Computed values

| Compound | Symmetry | System | Functional | Remark | Result | observed |
|---|---|---|---|---|---|---|
| TiIr6Rh | Fm-3m | - | DFT (LDA) | doubtful | density of states within about 0.2 eV of the Fermi level 0.732 states/eV per atom | - |
| ZrMnPt | P4/nmm | - | r2SCAN+SOC | not the ground state | density of states within about 0.2 eV of the Fermi level 0.582 states/eV per atom; largest spin moment on one atom 4.125 μB; largest orbital moment on one atom, in size 0.037 μB | - |
| Ti2PdPtZn2In2 | P-4m2 | - | HISS | - | density of states within about 0.2 eV of the Fermi level 0.339 states/eV per atom | - |
| La2CrNiO6 | R-3 | - | DFT (r2SCAN) | doubtful: the run may have ended in a false, metastable or unconverged electronic or spin state | density of states within about 0.2 eV of the Fermi level 0.529 states/eV per atom; spin polarisation near the Fermi level 100 % | - |
| ZrZnNi4 | F-43m | at 2.5 GPa | r2SCAN+rVV10 | - | density of states within about 0.2 eV of the Fermi level 0.586 states/eV per atom | - |
| Nb2Ni3 | Immm | - | DFT (PBEsol) | - | density of states within about 0.2 eV of the Fermi level 0.795 states/eV per atom; shear modulus (Hill average) 72.30 GPa; Young's modulus (Hill average) 195.1 GPa; Poisson's ratio (Hill average) 0.349; longitudinal speed of sound in a polycrystal 5.844 km/s; transverse speed of sound in a polycrystal 2.811 km/s | Nb2Ni3 (amorphous): Young's modulus 125 GPa |
| WRuCo2 | I-4m2 | - | TASK | - | density of states within about 0.2 eV of the Fermi level 0.946 states/eV per atom; mean Fermi velocity 3.419 10⁵ m/s; spin polarisation near the Fermi level -47.27 %; largest spin moment on one atom 1.674 μB | - |
| Mo2Rh | Cmme | - | HISS | - | density of states within about 0.2 eV of the Fermi level 0.445 states/eV per atom | - |